Computed values

crystal  space group  case  method  remark  highest phonon wavenumber at q = 0 (without LO–TO splitting) [cm^-1]
La<sub>3</sub>ZnAl<sub>3</sub>Si<sub>2</sub>  #189  -  PET-OMat-S (machine-learned potential)  without LO-TO splitting  260
BaCa<sub>4</sub>Cd  #123  -3% isotropic strain within the (001) plane  AM05  without LO-TO splitting  165
ordered In<sub>0.5</sub>Al<sub>0.5</sub>Bi  #115  -  PBEsol+D3(BJ)-ATM+SOC  without LO-TO splitting  287
MgCd₂SeSTe  Cm  +3% (001) biaxial strain  HSE06 hybrid DFT  without LO-TO splitting  310
ordered Mg<sub>0.5</sub>Zn<sub>0.5</sub>Y  #123  -  r2SCAN meta-GGA  without LO-TO splitting  223
FrKI2  R-3m  -  BEEF-vdW  without LO-TO splitting  99
Zr<sub>2</sub>CoNi  #11  -  r2SCAN meta-GGA  without LO-TO splitting  220
ScZrTaO<sub>6</sub>  #102  -  MACE-MPA-0+D3(BJ) (machine-learned potential)  without LO-TO splitting  808
Mg<sub>4</sub>Ag<sub>3</sub>In  #123  -  HSE06 hybrid DFT  without LO-TO splitting  248
In3BN3P  P3m1  +1% biaxial strain in the (11-20) plane  DFT (PBEsol)  doubtful: the smearing may have much effect on the result; without LO-TO splitting  879
Ca<sub>2</sub>Al<sub>2</sub>In  #71  -  DFT (PBEsol)  without LO-TO splitting  309
AgCu<sub>2</sub>Ga  #187  -  PET-OMAD-S (machine-learned potential)  without LO-TO splitting  239
BiAsTe<sub>3</sub>  #8  -  rVV10  without LO-TO splitting  173
RhSn<sub>2</sub>  #225  +1% isotropic strain within the (001) plane  N12  without LO-TO splitting  161
Mg<sub>3</sub>GeS<sub>4</sub>  #121  in the Mg<sub>3</sub>GeSe<sub>4</sub> lattice  r2SCAN meta-GGA  without LO-TO splitting  268
Nb2Co3Al  Cmmm  -  PET-OMat-S (machine-learned potential)  without LO-TO splitting  375
Cr2Mn  Cmcm  -  DFT (PBEsol)  without LO-TO splitting  336
K<sub>2</sub>CdCl<sub>2</sub>Br<sub>2</sub>  #139  -  PBE0  without LO-TO splitting  237
Ba<sub>2</sub>RhPd  #160  +1.5% axial strain in the [1-100] direction  DFT (PBEsol)  without LO-TO splitting  216
ZrTi<sub>2</sub>Se<sub>6</sub>  #164  -2.4% axial strain in the [1-100] direction  rVV10  without LO-TO splitting  281
SrMg<sub>2</sub>Sn<sub>2</sub>  #139  +2.4% axial strain in the [110] direction  MACE-MPA-0 (machine-learned potential)  without LO-TO splitting  224
Hf<sub>2</sub>Ta<sub>2</sub>Al<sub>3</sub>  #191  -  PET-OMat-S (machine-learned potential)  without LO-TO splitting  470
MoSi2-type Au<sub>2</sub>Al  #139  -0.5% isotropic strain within the (001) plane  DFT (PBEsol)  without LO-TO splitting  205
A15 Ti3Ir  Pm-3n  -  SevenNet-l3i5 (machine-learned potential)  without LO-TO splitting  321